Calculated properties

At the CCSD(T)//PBE0-D3(BJ) level, the gas-phase reaction cyclo[CH2CH2CH2CH2CH2CH2] → cyclo[CH2CH2CH2CH2CHCH] + H2 (remark: not checked against measurements) shows a reaction enthalpy at 298 K of 119.4 kJ/mol.